{"compound": "orthorhombic V₂SiO₅", "space_group": "No. 70", "method": "r2SCAN+U", "elastic stiffness C11 [GPa]": 370, "elastic stiffness C12 [GPa]": 175, "elastic stiffness C13 [GPa]": 137, "elastic stiffness C22 [GPa]": 326, "elastic stiffness C23 [GPa]": 134, "elastic stiffness C33 [GPa]": 250}
{"compound": "Sr2CuPdO4", "space_group": "P4/mmm", "method": "DFT (r2SCAN)", "elastic stiffness C11 [GPa]": 305, "elastic stiffness C12 [GPa]": 116, "elastic stiffness C13 [GPa]": 48.4, "elastic stiffness C33 [GPa]": 163, "elastic stiffness C44 [GPa]": 47.9, "elastic stiffness C66 [GPa]": 94.8}